Calculated properties

2-atom Ir cluster on Ge(100)-(2×1):H with one H on each dimer atom, lowest-energy motif found, surface reactions not excluded
functional: HSE06+D3(BJ)//r2SCAN+rVV10
remark: the same calculation in r2SCAN+rVV10 missed its lab check; may include a change of the surface itself; it reacts with the surface, and a lower structure may well be missing
binding energy per atom against isolated adatoms (positive if bound): 1.03 eV
binding energy per atom against free atoms (positive if bound): 5.78 eV

a 3-atom Rh cluster on Mo(110), with half a layer of O in threefold hollows (2×1), lowest form found, including any reaction with the surface
functional: RPBE
remark: the same calculation in r2SCAN+rVV10 missed its lab check; it reacts with the surface, and a lower structure may well be missing
binding energy per atom against isolated adatoms (positive if bound): 0.59 eV
energy per atom relative to the bulk metal: 0.27 eV
binding energy per atom against free atoms (positive if bound): 4.72 eV

Pt_5/AlN(10-10) (clean surface), lowest-energy geometry found, no chemical reaction with the support
functional: rev-vdW-DF2
remark: the same calculation in r2SCAN+rVV10 missed its lab check; a larger cell may hold a lower, longer shape
binding energy per atom against isolated adatoms (positive if bound): 0.74 eV
energy to detach one atom as an isolated adatom: 1.09 eV
energy per atom relative to the bulk metal: 0.96 eV
energy to split into adsorbed clusters of 3 and 2 atoms: 1.86 eV

In_4/ZrN(100) (clean surface), lowest-energy geometry found, no chemical reaction with the support
functional: r2SCAN+rVV10
remark: this method missed its lab check
binding energy per atom against isolated adatoms (positive if bound): 0.33 eV
energy to detach one atom as an isolated adatom: 0.58 eV
binding energy per atom against free atoms (positive if bound): 2.93 eV
energy to split into adsorbed clusters of 2 and 2 atoms: 0.29 eV

Al_2/ML-WS₂ (ML = monolayer), lowest-energy geometry found, no chemical reaction with the support
functional: rev-vdW-DF2
remark: the same calculation in r2SCAN+rVV10 missed its lab check
binding energy per atom against isolated adatoms (positive if bound): 0.26 eV
energy to detach one atom as an isolated adatom: 0.52 eV
energy per atom relative to the bulk metal: 1.91 eV
binding energy per atom against free atoms (positive if bound): 1.44 eV

Ti_6/1T-HfS₂ (monolayer), lowest-energy geometry found, no chemical reaction with the support
functional: r2SCAN+rVV10
remark: this method missed its lab check; its magnetic state differs between methods
binding energy per atom against isolated adatoms (positive if bound): -0.19 eV
energy to detach one atom as an isolated adatom: -0.11 eV
energy per atom relative to the bulk metal: 0.92 eV
binding energy per atom against free atoms (positive if bound): 3.96 eV
energy to split into adsorbed clusters of 4 and 2 atoms: 0.31 eV
energy to split into adsorbed clusters of 3 and 3 atoms: -0.60 eV

Bi_5 on Ru(0001)-(2×2)-O (0.25 ML, hcp sites), lowest-energy geometry found, no chemical reaction with the support
functional: DFT-PBEsol
remark: the same calculation in r2SCAN+rVV10 missed its lab check; a larger cell may hold a lower, longer shape
binding energy per atom against isolated adatoms (positive if bound): -0.23 eV
energy to detach one atom as an isolated adatom: -0.34 eV
binding energy per atom against free atoms (positive if bound): 3.83 eV
energy to split into adsorbed clusters of 3 and 2 atoms: -0.87 eV

a 3-atom Ni cluster on bare cubic TaN(100), distorted, lowest form found, unreacted with the surface
functional: r2SCAN+rVV10
remark: this method missed its lab check; the slab's magnetism may be an artefact; a soft, vacancy-free slab, unlike the real crystal
binding energy per atom against isolated adatoms (positive if bound): 0.57 eV
energy to detach one atom as an isolated adatom: 0.70 eV
energy per atom relative to the bulk metal: 1.11 eV
binding energy per atom against free atoms (positive if bound): 3.74 eV

supported Pd cluster of 4 atoms on α-SiO₂(101) (cristobalite) with 4.9 single SiOH/nm², lowest-energy geometry found, no chemical reaction with the support
functional: HSE06+D3(BJ)//r2SCAN+rVV10
remark: the same calculation in r2SCAN+rVV10 missed its lab check; may include a change of the surface itself
binding energy per atom against isolated adatoms (positive if bound): 0.76 eV
binding energy per atom against free atoms (positive if bound): 1.74 eV
energy to split into adsorbed clusters of 2 and 2 atoms: 2.31 eV

cluster of 4 Pt atoms on Pt(111), lowest-energy geometry found, no chemical reaction with the support
functional: r2SCAN+rVV10
remark: this method missed its lab check; the program warned about an electronic state
binding energy per atom against isolated adatoms (positive if bound): 0.37 eV
energy to detach one atom as an isolated adatom: 0.43 eV
energy per atom relative to the bulk metal: 0.90 eV
binding energy per atom against free atoms (positive if bound): 5.21 eV
energy to split into adsorbed clusters of 2 and 2 atoms: 0.85 eV

5-atom Ni cluster on TiN(111) capped by 1 ML NH occupying the N sites of the following layer, lowest-energy geometry found, no chemical reaction with the support
functional: r2SCAN+rVV10
remark: this method missed its lab check; a larger cell may hold a lower, longer shape; rests on an intact structure that is metastable against reacting with the surface; an idealized termination
binding energy per atom against isolated adatoms (positive if bound): 0.03 eV
energy to detach one atom as an isolated adatom: -0.87 eV
energy per atom relative to the bulk metal: 1.85 eV
binding energy per atom against free atoms (positive if bound): 3.00 eV
energy to split into adsorbed clusters of 3 and 2 atoms: -0.21 eV

a 2-atom In cluster on a free monolayer of MoS2, with one top S in 16 missing, lowest form found, unreacted with the surface
functional: HSE06+D3(BJ)//r2SCAN+rVV10
remark: the same calculation in r2SCAN+rVV10 missed its lab check; each separated part has a vacancy of its own; the program warned about an electronic state; the flat form isn't level
binding energy per atom against isolated adatoms (positive if bound): -0.21 eV
energy to detach one atom as an isolated adatom: -0.41 eV

W_2/TiC(100) (clean surface), lowest-energy geometry found, no chemical reaction with the support
functional: RPBE
remark: the same calculation in r2SCAN+rVV10 missed its lab check
binding energy per atom against isolated adatoms (positive if bound): 0.22 eV
energy to detach one atom as an isolated adatom: 0.44 eV
energy per atom relative to the bulk metal: 2.85 eV
binding energy per atom against free atoms (positive if bound): 4.81 eV

a 2-atom Sn cluster on graphene, lowest form found, unreacted with the surface
functional: r2SCAN+rVV10
remark: this method missed its lab check
binding energy per atom against isolated adatoms (positive if bound): 1.01 eV
energy to detach one atom as an isolated adatom: 2.02 eV
binding energy per atom against free atoms (positive if bound): 1.47 eV

a 2-atom Fe cluster on W(110), lowest form found, unreacted with the surface
functional: r2SCAN+rVV10
remark: this method missed its lab check
binding energy per atom against isolated adatoms (positive if bound): 0.10 eV
energy to detach one atom as an isolated adatom: 0.21 eV
energy per atom relative to the bulk metal: 0.27 eV
binding energy per atom against free atoms (positive if bound): 4.61 eV

Cu(100)-supported Mo6 cluster, lowest-energy geometry found, no chemical reaction with the support
functional: r2SCAN+rVV10
remark: this method missed its lab check
binding energy per atom against isolated adatoms (positive if bound): 1.67 eV
energy per atom relative to the bulk metal: 1.65 eV
binding energy per atom against free atoms (positive if bound): 4.34 eV
energy to split into adsorbed clusters of 4 and 2 atoms: 1.62 eV
energy to split into adsorbed clusters of 3 and 3 atoms: 2.58 eV